With DFT (r2SCAN), we obtain for a dilute Ge dopant in Hf3Si2 in No. 127 a heat of solution of Ge on Si's site of -1.10 eV, a heat of solution of Ge on Si's site at saturation of 0.02 eV, a change of volume by one atom of Ge on Si's site of 2.0 Å³ and a binding energy of Ge on Si's site with a vacancy of 0.23 eV.
Calculations on a dilute Ge solute in Pt2Si in I4/mmm with DFT (r2SCAN) yield a heat of solution of Ge on Si's site of -0.81 eV, a heat of solution of Ge on Si's site at saturation of 0.05 eV, a change of volume by one atom of Ge on Si's site of 3.4 Å³ and a binding energy of Ge on Si's site with a vacancy of -0.01 eV.